Mo(110), with half a layer of O in threefold hollows (2×1), surface Mo atom (bonded to O and 10 Mo, and to O of the adsorbate; 1.1 Å below the adsorbate-free surface's top heavy atom) beside reacted BuPO3H2 (split into C4H10O3P (on Mo) and H (on O)), coverage 0.55 per nm²
functional: r2SCAN ΔSCF on r2SCAN+rVV10 geometries
remark: its lab check passed, but had no case like this; other products may be lower
Mo 3d5/2 core-level binding energy relative to EF (calibrated against one experimental peak): 228.24 eV
Mo 3d5/2 chemical shift referenced to the substrate's own Mo 3d5/2 line: 0.34 eV
initial-state contribution to the Mo 3d5/2 core-level shift relative to the substrate peak: 0.47 eV
screening component of the substrate-referenced molybdenum 3d5/2 binding-energy shift: -0.13 eV

Si0.5Ge0.5(100) with all dimers as OH–Si–Ge–H, alternating in orientation along the row, N atom (in C8H26N4Sn; bonded to 2 C and Sn) of reacted Sn(NMe2)4 (turned into C8H26N4Sn (with H2 from the slab, on Ge)), coverage 0.82 per nm²
functional: r2SCAN+rVV10
remark: one random arrangement of the alloy; other products may be lower
nitrogen–carbon bond length: 1.44 Å
nitrogen–tin bond length: 2.05 Å
vertical distance above the highest heavy atom of the adsorbate-free surface: 2.4 Å

ligand redistribution MoF6(g) + GeH4(g) → MoHF5(g) + GeH3F(g)
functional: transition-state theory with Eckart tunneling on ωB97M-V//ωB97X-D3(BJ)
remark: not checked against measurements
log10(k∞/k_coll) at 100 °C: -19.5
log10(k∞/k_coll) at 200 °C: -16.1
log10(k∞/k_coll) at 300 °C: -13.9
log10(k∞/k_coll) at 400 °C: -12.3

zinc blende ZnSe, Ag substituting for Zn (AgZn), charge -1, atom: Se with 3 Zn at 2.40 Å and 1 Ag at 2.59 Å, 2.6 Å from the defect
functional: PBEsol ΔSCF on r2SCAN geometries
remark: such values missed their lab check, which had only other elements
Se 3d core-level shift relative to the perfect crystal: -0.67 eV

Ga DB backed by three N atoms near the interface of SiO2 with the polar faces of Al0.25Ga0.75N, 0.6 Å into the Al0.25Ga0.75N from interface 1, the metal face, (0001), of Al0.25Ga0.75N against SiO2, total charge 0, reaction: among the atoms of Ga-H + H2O, a step that breaks Ga-H, Ga-O and O-H and forms Al-O, Ga-O and H-H
functional: RPBE
remark: one path at one site in one model; may include a change elsewhere in the stack; not checked against measurements
initial-state energy EIS referenced to the isolated neutral passivated dangling bond and H2O(g): -0.58 eV
energy of the reaction end point, taking the isolated charge-neutral passivated site plus H2O(g) as zero: 0.29 eV

one F atom replacing one O atom in a-Ga2O3
functional: HSE06 (relaxed in HSE06)
remark: a learned potential made the glass; not checked against measurements
standard deviation over sites of the Fermi level, counted upwards from the conduction band minimum, at which the ion takes two electrons and parts into a neutral O vacancy and a distant ion (charge +1): 0.22 eV

reactant complex of the gas-phase protolysis Mo(N(CH3)2)4 + CH3CH(CH3)OH → Mo(CH3CH(CH3)O)(N(CH3)2)3 + HN(CH3)2, singlet
functional: ωB97X-D3(BJ)
ΔS(298 K, 1 bar) relative to separated reactants: -161.8 J/(mol K)
sum of Hirshfeld atomic charges Σq over the fragment from reactant 1: 0.06 e

HfSiO4 [I41/amd], B on Si's site next to Y on Hf's site, charge -1, spin 1/2, about Cs symmetry, nucleus: Si with 4 O at 1.62 to 1.63 Å, 4.84 Å from the atom with the most spin
functional: DD-PBE0 on HSE06 geometries
Voronoi spin population of the atom: 0.000 electrons

amorphous Nb2O5, one triplet O2 molecule, at one cell's bottleneck, in a ring of 8 Nb and 8 O atoms, centred 1.94 Å from the nearest atom of the undisturbed glass, closest contact O to O 2.37 Å
functional: r2SCAN on r2SCAN+rVV10 geometries
remark: not checked against measurements; a learned potential made the glass; bonds of the glass change; the search can miss sites where the gas takes an electron or reacts; a lower path may be missing
permeation activation energy EP (maximum along the most favorable pathway through the glass, measured from the free gas): 2.17 eV

gas-phase reaction SiClI3 + HI → SiI4 + HCl
functional: transition-state theory with Eckart tunneling on PW6B95-D3(BJ)//ωB97X-D3(BJ)
remark: the same calculation in ωB97M-V missed its lab check on rates
log₁₀[k∞(100 °C)/(cm³ molec⁻¹ s⁻¹)]: -36.8
log₁₀[k∞(200 °C)/(cm³ molec⁻¹ s⁻¹)]: -31.9
log₁₀[k∞(300 °C)/(cm³ molec⁻¹ s⁻¹)]: -28.6
log₁₀[k∞(400 °C)/(cm³ molec⁻¹ s⁻¹)]: -26.3

lanthanum-substituted HfO2 in the polar oIII phase (Pca2_1, 12.5 cat.% dopant aggregated on neighboring cation sites, compensated by V_O on 3.12% of the O sublattice), stress-free, Hf28La4O62 cell, uniform polarization reversal with oxygen crossing the cation planes, through Pbcm
functional: PBEsol
remark: not checked against measurements; the polar phase is strongly distorted
ferroelectric switching energy barrier: 221.1 meV per formula unit
energy difference between the reversed and initial states at fixed dopant positions: 0.1 meV per formula unit
ferroelectric polarization Ps along c, half of the total reversal 2P_s: 81.3 μC cm⁻²

bare tetragonal SrTiO3(001), TiO2-ended, ordered monolayer of the alcohol C4H10O (R-OH → RO* + H*, R = butyl, H* on a surface anion)
functional: rev-vdW-DF2
remark: this kind of calculation missed its lab check; at one density or more, protons moved, so the layer isn't quite the equation's product
grafting density σ with the lower energy per molecule (tested at 3.3 and 4.95): 3.30 molecules/nm²

amorphous In-Ga oxide (In:Ga = 1:2), O atom (neighbours Ga at 1.87 Å (which has 5 O), Ga at 1.88 Å (5 O), In at 2.07 Å (6 O); 3.24 Å from the defect) at an O vacancy holding one H (charge +1; as H on metal; the missing O was bonded to 2 In and 1 Ga; nearest metals Ga at 1.9 Å, In at 2.7 Å, Ga at 3.0 Å, Ga at 3.2 Å and In at 3.2 Å)
functional: HSE06 ΔSCF on r2SCAN geometries
remark: not checked against measurements; a learned potential made the glass; without the cell's charged background, about 0.2 eV higher per unit of positive charge
ΔBE(O 1s) relative to the O mean in the defect-free film: -1.02 eV

Bi_4 on the Ru(0001) surface with θ_H = 1 ML in fcc hollows, unreacted with the surface
functional: RPBE
remark: the same calculation in r2SCAN+rVV10 missed its lab check
energy of the heaped or upright form relative to the flat-lying form: 0.92 eV

zinc blende aluminium arsenide, complex formed by Si substituting for Al and Be substituting for Al (SiAl–BeAl), charge 0, atom: Si with 4 As at 2.38 to 2.41 Å, part of the defect
functional: r²SCAN
net Bader charge on Si in the ground state: 1.20 e

the gas-phase oxidative addition IrH(PF3)3 + CH4 → IrH2(CH3)(PF3)3
functional: transition-state theory with Eckart tunneling on PBE0-D3(BJ)//ωB97X-D3(BJ)
remark: the same calculation in ωB97M-V missed its lab check on rates; may be far slower at low pressure
log₁₀[k∞(100 °C)/(cm³ molec⁻¹ s⁻¹)]: -20.0
log₁₀[k∞(200 °C)/(cm³ molec⁻¹ s⁻¹)]: -18.6
log₁₀[k∞(300 °C)/(cm³ molec⁻¹ s⁻¹)]: -17.7
log₁₀[k∞(400 °C)/(cm³ molec⁻¹ s⁻¹)]: -17.0

α-cristobalite SiO2 (101) with silanol number αOH = 4.9 nm⁻² (single silanols), V atom (in C3H8O2V; bonded to 2 O and H, and to O of the surface) of the adsorbed product of the step O-VO(OiPr)2* → O-VHO(OiPr)* + Me2C=O (earlier: VO(OiPr)3 binds at O-H and loses OiPr as iPrOH), coverage 0.61 per nm²
functional: r2SCAN ΔSCF on r2SCAN+rVV10 geometries
remark: not checked against measurements; the product may have lower forms; less sure, as electrons probably drifted into a level that the hole pulls down; less sure for a transition metal in a compound
core-level V 2p3/2 binding-energy shift (relative to V bonded to 4 O in gaseous VO(OiPr)3): 0.33 eV
final-state (screening) part of the V 2p3/2 shift (relative to V bonded to 4 O in gaseous VO(OiPr)3): -0.43 eV

pristine Ni(111), ordered monolayer of the phosphonic acid C10H6F17O3P (R-PO(OH)2 → RPO3H* + ½ H2, R = 1H,1H,2H,2H-perfluorodecyl), 3.21 molecules per nm², 1 per cell
functional: optB88-vdW on rev-vdW-DF2 geometries
remark: not checked against measurements; noisy by about 0.05 eV
surface work function prior to functionalisation: 5.38 eV

amorphous GeSe2, one triplet O2 molecule, at one cell's bottleneck, centred 2.46 Å from the nearest atom of the undisturbed glass, closest contact O to Se 2.88 Å
functional: r2SCAN+rVV10
remark: a learned potential made the glass; the search can miss sites where the gas takes an electron or reacts; the top is approximate, as no saddle converged
length of the jump through the saddle point: 6.8 Å
largest shift in position of a glass atom from before to after the hop: 0.9 Å
Em of that single hop from its higher-energy site (coarser settings): 0.03 eV
Em of that single hop from its lower-energy site (coarser settings): 0.58 eV

single interstitial Sn atom in a-Ni50Zr50, relaxed from the largest voids, mean over sites
functional: r²SCAN
remark: a learned potential made the glass
QB(Sn) at the TS of the lowest-Ea hop: -0.78 e
Bader atomic volume of Sn at the saddle point of the lowest-barrier jump: 23.9 Å3
atomic magnetic moment of Sn at the saddle of the minimum-barrier hop: 0 Bohr magnetons
closest-atom distance from Sn at the transition state of the lowest-barrier diffusion hop: 2.53 Å

gas-phase protolysis WHCp2F + HF → WCp2F2 + H2
functional: ωB97M-V//ωB97X-D3(BJ)
remark: this method missed its lab check on activation energies; DFT didn't confirm the whole path; part of the path wasn't followed, so the barrier may be higher
enthalpy change from the separated reactants to the singlet activated complex at 298 K: 141.5 kJ/mol

abstraction Zn(C2H5)2(g) + O(g) → Zn(CH3CH)(C2H5)(g) + OH(g)
functional: transition-state theory with Eckart tunneling on r2SCAN-D4//ωB97X-D3(BJ)
remark: in ωB97M-V at 300 °C it's limited by collisions, so only an upper bound; overstated, as the saddle lies below the reactants; the pair may be trapped as a complex
log₁₀[k∞(100 °C)/(cm³ molec⁻¹ s⁻¹)]: -9.2
log₁₀[k∞(200 °C)/(cm³ molec⁻¹ s⁻¹)]: -9.2
log₁₀[k∞(300 °C)/(cm³ molec⁻¹ s⁻¹)]: -9.1
log₁₀[k∞(400 °C)/(cm³ molec⁻¹ s⁻¹)]: -9.1

gas-phase reaction InCl2I + HI → InClI2 + HCl
functional: PW6B95-D3(BJ)//ωB97X-D3(BJ)
remark: the same calculation in ωB97M-V missed its lab check on activation energies
enthalpic barrier at 298 K from infinitely separated reactants along the singlet reaction path: -17.4 kJ/mol

non-crystalline In–Ga–Zn oxide with [In]:[Ga]:[Zn] = 4:2:3, In atom (bonded to 5 O; 2.65 Å from the defect) at an O vacancy holding one H (charge -1; as H on metal; the missing O was bonded to 1 In, 1 Ga and 2 Zn; nearest metals Zn at 1.6 Å, Ga at 1.7 Å, Zn at 2.0 Å, In at 2.6 Å and Zn at 3.2 Å)
functional: r²SCAN
remark: not checked against measurements; a learned potential made the glass; it may ionize in a larger cell; metals trap two of the electrons, and in HSE06 such forms are almost never as stable as charge +1; without the cell's charged background, about 0.2 eV higher per unit of positive charge; with the core hole its sign may differ
In 1s binding energy shift in the initial-state approximation, relative to the In mean in the pristine film: -0.03 eV
initial-state chemical shift of the In 1s XPS binding energy from the same atom's defect-free value: -0.02 eV

a regular C-C bond with added Cl near the interface of SiO2 on the polar faces of 4H-SiC (model 4), 1.1 Å into the 4H-SiC from interface 1, the Si face, (0001), of 4H-SiC against SiO2
functional: HSE06
remark: one site in one model; shallow levels aren't counted; the passivant doesn't stay bonded at the defect; the defect moves or rebonds away from this site; its depth differs with its charge
thermodynamically stable charge state with EF at the 4H-SiC valence band maximum: 1 e
stable charge state for EF at the 4H-SiC conduction band minimum: -1 e

non-crystalline In–Ga–Zn oxide with [In]:[Ga]:[Zn] = 1:4:1, H on metal at an O vacancy holding two H (charge 0)
functional: LAK on r2SCAN geometries
remark: such values missed their lab check, which had only other elements; a learned potential made the glass; some sites include a lasting rearrangement of the glass
absolute ²H quadrupole coupling constant C_Q, averaged over 16 sites: 0.072 MHz
smallest absolute ²H quadrupole coupling constant C_Q among 16 sites: 0.041 MHz
²H quadrupole coupling e²qQ/h (C_Q), largest magnitude among 16 sites: 0.100 MHz
variability (1 SD) in the magnitude of the ²H QCC (C_Q) across 16 sites: 0.017 MHz
²H NQCC magnitude abs(C_Q), averaged over the 6 sites where it is bonded to 1 Ga: 0.078 MHz
mean abs(C_Q) of ²H over 3 sites coordinated by 1 Ga and 1 Zn: 0.072 MHz

disilicon dinitride oxide (Si2N2O) [Cmc21], complex formed by a N-on-O antisite and B substituting for Si (NO–BSi), charge -1, spin 1/2, about C1 symmetry, nucleus: N with 3 Si at 1.71 to 1.74 Å, 2.72 Å from the atom with the most spin
functional: HSE06
l = 1 component of the spin population in the atom's PAW sphere: 0.024 electrons

the reactant complex of the gas-phase oxidative addition Ir(EtCp) + HBr → IrH(EtCp)Br, triplet
functional: PBE0-D3(BJ)//ωB97X-D3(BJ)
remark: not checked against measurements; strong spin-orbit coupling is left out
enthalpy relative to the separated reactants at 298 K: -101.3 kJ/mol

diamond cubic Si [Fd-3m], Se on Si's site next to Se on Si's site, charge +1, spin 1/2, about D3d symmetry, nucleus: Si with 4 Si at 2.35 to 2.36 Å, 5.86 Å from the atom with the most spin, mean of 12 alike
functional: PBEsol on HSE06 geometries
remark: probably depends on the cell's size; sensitive to the k-mesh; the isotropic part lacks core polarization
isotropic part of the ²⁹Si hyperfine tensor: -9.74 MHz
axial component b of the ²⁹Si hyperfine tensor (A∥ = a + 2b): -0.29 MHz

Ba-doped antipolar orthorhombic Pbca HfO2 with 6.25% Ba on the cation sites and 3.12% charge-compensating O vacancies on the O sites, clamped to the polar phase's (001) plane at +2% biaxial strain, in its own lowest orientation, one quasi-random Hf30Ba2O62 cell
functional: r2SCAN+rVV10
Ba effective coordination number: 7.1
mean bond length of barium atoms: 2.643 Å
Hf effective coordination number: 6.5
mean bond length of hafnium atoms: 2.134 Å
O effective coordination number: 3.2
mean bond length of oxygen atoms: 2.134 Å

cubic In2O3 (space group Ia-3) in which P replaces 3.12% of the In atoms (9.5×10²⁰ cm⁻³), periodic array of neutral dopants, site beside 6 O, at the undoped r2SCAN lattice, site symmetry 2, no spin-orbit coupling
functional: LAK on r2SCAN geometries
remark: the same calculation in HSE06 missed its lab check
EF relative to the VB edge: 3.466 eV
increase in the optical absorption threshold energy: 1.579 eV
electron conductivity effective mass: 0.472 m0
unscreened Drude plasma energy: 2.36 eV

beta-Si3N4 [P63/m], Re on Si's site, charge 0, spin 1/2, about Cs symmetry, nucleus: Si with 4 N at 1.72 to 1.74 Å, 3.31 Å from the atom with the most spin, mean of 2 alike
functional: r2SCAN on HSE06 geometries
remark: the isotropic part lacks core polarization
isotropic part of the ²⁹Si hyperfine tensor: -32.1 MHz
axial component b of the ²⁹Si hyperfine tensor (A∥ = a + 2b): -1.92 MHz